With LDA, we obtain for TiSiC2 (space group P3m1, trigonal) a me* of 0.74 m0.
With vdW-DF2, we obtain for Zn2TiSnO6 (space group R3, rhombohedral) (+1.5% uniaxial strain along [0001]) a me* of 1.26 m0.
With LDA, we obtain for wurtzite GaP (+1.6% biaxial strain in the (10-10) plane) (remark: doubtful: the result may have an error that comes from the set-up or the analysis) a me* of 0.08 m0. As measured, unstrained GaP (F-43m) has an electron mass of 0.35 m_e (298 K).
With PBEsol, we obtain for NaMnH3 (space group Pm-3m, cubic) (remark: not the ground state; doubtful: the gap is so narrow that the bands may be inverted) a me* of 1.79 m0.
With r2SCAN, we obtain for TiSiO4 (space group F-43m, cubic) (+3.6% shear strain between [110] and [001]) (remark: doubtful) a me* of 4.09 m0.
With GLLB-SC, we obtain for Li2NbTaO6 (space group R3, rhombohedral) (remark: doubtful) a me* of 4.21 m0.
With PBE, we obtain for ordered Mg0.5Zn0.5O (space group R-3m, rhombohedral) (-2% biaxial strain in the (0001) plane) a me* of 0.27 m0.
Calculations on Cd5S3Se2 (space group R3m) (+1% biaxial strain in the (0001) plane) with PBEsol yield a me* of 0.08 m0.
With rVV10, we obtain for GeBi3SbTe7 (space group P3m1, trigonal) a me* of 0.12 m0.
Calculations on ordered W0.75Mo0.25Se2 (space group P-6m2, hexagonal) (-2% biaxial strain in the (0001) plane) with PBE+D3(BJ) yield a me* of 0.43 m0.
Calculations on 2H-CuScO2 (space group P63/mmc) (-3% biaxial strain in the (0001) plane) with PBEsol yield a me* of 1.08 m0.
With LDA (VWN), we obtain for ordered Sc0.5In0.5N (space group P3m1, trigonal) a me* of 0.21 m0.
Calculations on Al4PAsSb2 (space group P1, triclinic) with LDA yield a me* of 0.14 m0.
With vdW-DF-cx, we obtain for NaAgH2O2 (space group Pma2, orthorhombic) (+2.4% biaxial strain in the (010) plane) a me* of 0.64 m0.
With PBE, we obtain for GeSnO4 (space group P-421m) (remark: doubtful: the gap is so narrow that the bands may be inverted) a me* of 0.13 m0.
With r2SCAN, we obtain for B1 AgCl (at 2 GPa) a me* of 0.28 m0. Measurements on AgCl (Fm-3m) at ambient pressure find an electron mass of 0.41 m_e (polaron).